Formula; System; Functional; Remark; Energy of the transition state relative to the gas-phase reactant [eV]
the reaction Ru(cymene)(tmm)* → Ru(tmm)* + cymene* on Ru(0001); cymene: p-cymene, tmm: trimethylenemethane; RPBE//rev-vdW-DF2; "DFT didn't follow the whole path; the saddle is mainly another motion than the bond's breaking"; 1.73
dissociation of H from adsorbed SiH3OC(CH3)(CHC(CH3)(O)), leaving SiH2OC(CH3)(CHC(CH3)(O))* with H* also adsorbed, at Mo(321); -; RPBE//rev-vdW-DF2; it probably has a faster way to split; -1.80
the reaction Rh(C2H4)2(Cp)* → Rh(C2H4)(Cp)* + C2H4* on Rh(111) precovered with 1.9 (Cp) per nm²; 1.57 nm² cell; rev-vdW-DF2; "this method missed its lab check on clean surfaces' barriers; any barrier to entering the layer is left out; only an estimate, as no saddle converged"; 0.10